Calculated properties

HSE06 ΔSCF on r²SCAN+rVV10 geometries predicts that an O atom (in C4H15HfN2O3Si; bonded to Si and Hf; accepting an H bond from O) of the adsorbed product of the step Hf-O-H* + SiH(NMe2)3 → Hf-O-SiH(NMe2)2* + HNMe2 (earlier: HfCl4 binds at O-H and loses Cl as HCl, then H2O replaces the grafted group's Cl with OH, releasing HCl (three times)) on silanol-terminated SiO2 (α-cristobalite, (101) face) with 4.9 single ≡Si–OH sites per nm² (adsorption density 0.61 nm⁻²) (remark: its lab check passed, but had no case like this; the product may have lower forms) has an EB(O 1s) (adsorbate-free surface E_vac = 0, calibrated to one experimental line) of 536.74 eV and an O 1s binding energy shift relative to the substrate peak of -1.21 eV.